First-principles data

crystal	space group	system	theory	result	experimental value
Bi2Te3	R-3m	(0001) surface	r²SCAN+D3	ionisation potential from a semi-local functional 5.16 eV; electron affinity χ from a semilocal functional 4.44 eV	Bi2Te3 (R-3m): ionisation energy 5.3 eV (photoemission threshold), electron affinity 5.2 eV
PdSmSb2	P4/nmm	-	r2SCAN	theoretical density 8.57 g cm⁻³; energy relative to competing phases 37 meV atom⁻¹; density of states at the Fermi level 0.59 per eV per atom	-
L12 zirconium trialuminide	-	(221) face	r2SCAN	surface energy 1.39 J/m2	-
Bi3InSn2Se8	C2/m	-	HSE06	calculated direct band gap 0.75 eV; calculated energy gap including spin-orbit interaction 0.09 eV	-